L11 CuNi(11$\bar{2}$0) surface (#166), 7.4 Å slab | optB88-vdW | vacuum work function: 4.4 eV
CoIrGeSi(100) surface (#4), 14.1 Å slab | DFT-PBE | ⟨d$_{NN}$⟩: 2.386 Å | distance between the top and bottom atomic planes of the slab: 12.66 Å | shortest nearest-neighbor distance: 2.346 Å